A substitutional zinc impurity at the aluminum site (Zn_Al) (next to 4 P) in InAl₃P₃Sb [R3m, rhombohedral] (1 in 12) was studied in r²SCAN+D3(BJ)-ATM, where its substitution energy equals 0.86 eV.
TiNbSi₄ [C2/m, monoclinic] was studied in MACE-MPA-0 (machine-learned potential), where its average volume per atom equals 14.6 A^3/atom.
A neutral P-on-Al antisite (site 5 of 5) in GaAl5P3As3 [Pmm2] (24-atom cell, from the pure elements) was studied in PET-OMAD-S (machine-learned potential), where its formation enthalpy equals 2.40 eV.
the Ca₃Ir₄Sn₄(100) surface [I4̄3m, cubic] (8.0 Å film) was studied in HSEsol (remark: doubtful: it includes the strain energy of another functional's geometry), where its surface energy equals 1.54 J m⁻².